Calculated properties

adsorbate-free Al(111), surface Al atom (bonded to 6 Al, and to Cl of the adsorbate; 0.6 Å above the adsorbate-free surface's top heavy atom; one of 2 alike) beside the adsorbed product of the step MoCl4* → MoCl3* + Cl* (earlier: MoCl5 dissociates at its bond to Cl), coverage 0.91 per nm² by r2SCAN+rVV10 (remark: the product may have lower forms) → shortest Al–Al bond length 2.64 Å, maximum Al–Al bond length 2.87 Å, Al–Cl bond length to the adsorbate 2.34 Å